A C atom (bonded to 3 H and Al; one of 2 alike) of intact adsorbed AlMe2(OiPr) on bare CoSi2(111) slab whose topmost trilayer is Si–Co–Si (areal coverage of 0.91 per square nanometer) was studied in r2SCAN ΔSCF on r2SCAN+rVV10 geometries (remark: its lab check passed, but had no case like this; at best metastable, as a reacted form is lower), where its BE(C 1s) relative to the Fermi edge with single-line experimental calibration equals 282.63 eV. The mean line of the regular C atoms inside the electrode in a stack of monoclinic HfO2(001) between TaC(001) electrodes was studied in PBEsol ΔSCF on r2SCAN geometries (remark: one small model of the interface), where its C 1s XPS peak position in binding energy (E_F = 0, calibrated to one measured peak) equals 283.34 eV.